First-principles data

InGaPAs in Pmm2, -1% biaxial strain in the (100) plane by PW91 => calculated band-gap energy 0.18 eV
ScYO$_3$ in No. 161 by LDA => calculated band-gap energy 4.45 eV; vs observed: ScYO3 (amorphous): band gap = 6.0 eV (film)
ordered Hg$_{0.5}$Mg$_{0.5}$Se in No. 156 by PET-OMat-S (machine-learned potential) => bulk modulus 43 GPa
In$_3$As$_2$P in No. 156 by PBEsol (remark: doubtful) => Hill-averaged shear modulus G$_H$ 25.31 GPa, Young's modulus (Voigt–Reuss–Hill average) 66.43 GPa, elastic tensor component C$_{11}$ 96.43 GPa, elastic tensor component C$_{12}$ 46.47 GPa, elastic tensor component C$_{13}$ 33.81 GPa, elastic tensor component C$_{33}$ 109.8 GPa
ordered Ga$_{0.5}$Al$_{0.5}$BN$_2$ in No. 8 by PBEsol => unit-cell parameter a 10.51 Å, lattice constant b 2.827 Å, lattice parameter c 5.015 Å, volumetric mass density 4.380 g cm⁻³, average nearest-neighbor distance 1.666 Å, interaxial angle β in the conventional cell 117.5 deg
YScAl$_2$O$_6$ in No. 121 by PBEsol => volumetric mass density 4.885 g cm⁻³, average nearest-neighbor distance 1.935 Å, unit-cell parameter a 5.142 Å, lattice parameter c 7.297 Å, ⟨d$_{NN}$⟩ (Y site, 20-fold coordination) 2.820 Å
GaAl$_2$B$_2$N$_5$ in No. 8, +2% axial strain in the [001] direction by PBEsol (remark: doubtful) => m$_h$* (harmonic average over directions) 0.802 mₑ
Hf4C3N in R-3m by PBEsol => average volume per atom 12.0 Å^3/atom